{"formula": "cubic perovskite CsCdCl3", "xc": "PBEsol", "remark": "doubtful", "hole mass (harmonic mean over directions) [m_e]": 0.548}
{"formula": "CuAg3Cd2Si2S4Te4", "sg": "C2", "xc": "r²SCAN", "hole mass (harmonic mean over directions) [m_e]": 0.517, "energy of mixing from Cu2CdSiS2Te2 and Ag2CdSiS2Te2 in the Fmm2 structure [meV/atom]": 3.767}
{"formula": "NaLiMnBr4", "sg": "I-4", "xc": "PBEsol", "remark": "doubtful: two programs disagree under PBEsol", "hole mass (harmonic mean over directions) [m_e]": 2.659}
{"formula": "MgZnCdSe2Te", "sg": "Cmc21", "xc": "PBEsol", "hole mass (harmonic mean over directions) [m_e]": 0.282, "energy of mixing from MgZn2Se2Te and MgCd2Se2Te in the Cmc21 structure [meV/atom]": -5.264}
{"formula": "Mg2Cd4Se5Te", "sg": "Cm", "xc": "r²SCAN", "hole mass (harmonic mean over directions) [m_e]": 0.359}
{"formula": "Si2Te2I", "sg": "P-1", "xc": "r²SCAN+D3(BJ)", "hole mass (harmonic mean over directions) [m_e]": 0.517}
{"formula": "Mg2NiBr6", "sg": "C2/m", "case": "nanosheet, 1L", "xc": "rVV10", "hole mass (harmonic mean over directions) [m_e]": 0.934, "largest spin moment on one atom [μB]": 1.421}
{"formula": "ordered Hf1.5Zr0.5SnS2Se4", "sg": "Cm", "xc": "rev-vdW-DF2", "remark": "doubtful: the gap is so narrow that the bands may be inverted", "hole mass (harmonic mean over directions) [m_e]": 0.269}
{"formula": "Cs2PbCl6", "sg": "P-3m1", "xc": "OFR2", "remark": "doubtful", "hole mass (harmonic mean over directions) [m_e]": 3.188}
{"formula": "Ra2CaWO6", "sg": "Fm-3m", "xc": "PBEsol", "remark": "doubtful", "hole mass (harmonic mean over directions) [m_e]": 2.484}
{"formula": "ordered Ga0.6Al0.4P0.8Sb0.2", "sg": "Cm", "xc": "LDA", "remark": "doubtful", "hole mass (harmonic mean over directions) [m_e]": 0.282}
{"formula": "KSn2Se2S2", "sg": "P1", "xc": "r²SCAN", "hole mass (harmonic mean over directions) [m_e]": 2.225, "energy of mixing from KSn2Se4 and KSn2S4 in the Cm structure [meV/atom]": 3.539}
{"formula": "CsTaP2O8", "sg": "C2/m", "xc": "PBEsol", "remark": "doubtful", "hole mass (harmonic mean over directions) [m_e]": 3.737}
{"formula": "MgCuAgTiS4", "sg": "I-4", "xc": "PBEsol", "hole mass (harmonic mean over directions) [m_e]": 1.161, "shear modulus (Hill average) [GPa]": 15.36, "Young's modulus (Hill average) [GPa]": 43.07, "elastic constant C11 [GPa]": 88.28, "elastic constant C12 [GPa]": 63.71, "elastic constant C13 [GPa]": 67.28}
{"formula": "Ag2HfCl6", "sg": "P-31m", "xc": "rVV10", "remark": "doubtful", "hole mass (harmonic mean over directions) [m_e]": 1.750}
{"formula": "GaAs", "sg": "P42/mnm", "xc": "PBEsol", "hole mass (harmonic mean over directions) [m_e]": 0.088, "lab value": "GaAs (phase not stated): hole mass 0.082 m_e (4 K)"}
{"formula": "K4H3F", "sg": "I4/mmm", "xc": "PBEsol", "hole mass (harmonic mean over directions) [m_e]": 1.152, "shear modulus (Hill average) [GPa]": 12.69, "Young's modulus (Hill average) [GPa]": 30.88, "elastic constant C11 [GPa]": 39.29, "elastic constant C12 [GPa]": 7.84}
{"formula": "Sn2InSbTe5", "sg": "P21", "xc": "rVV10", "remark": "doubtful", "hole mass (harmonic mean over directions) [m_e]": 0.346}
{"formula": "ZrSnGeSiO8", "sg": "Pm", "xc": "PBEsol", "hole mass (harmonic mean over directions) [m_e]": 1.534, "shear modulus (Hill average) [GPa]": 115.3, "Young's modulus (Hill average) [GPa]": 295.9, "highest zone-centre vibration of the computed cell [cm⁻¹]": 839.5, "Poisson's ratio (Hill average)": 0.283, "longitudinal speed of sound in a polycrystal [km/s]": 8.126}
{"formula": "CdPb3Ta4O14", "sg": "R-3m", "xc": "PBEsol", "hole mass (harmonic mean over directions) [m_e]": 1.584, "energy of mixing from Pb2Ta2O7 and Cd2Ta2O7 in the Fd-3m structure [meV/atom]": -28.77}
{"formula": "CaAl2Te4", "sg": "I422", "xc": "LDA", "hole mass (harmonic mean over directions) [m_e]": 0.482}
{"formula": "U2S3OCl4", "sg": "R3m", "xc": "MGGAC", "hole mass (harmonic mean over directions) [m_e]": 4.705}
{"formula": "Sn3Pb3O8", "sg": "Pm", "xc": "mTASK", "hole mass (harmonic mean over directions) [m_e]": 1.086}
{"formula": "Cs4Na4Tl4BiSb3", "sg": "R3m", "xc": "r²SCAN", "hole mass (harmonic mean over directions) [m_e]": 0.460, "energy of mixing from CsNaTlBi and CsNaTlSb in the R3m structure [meV/atom]": 0.222}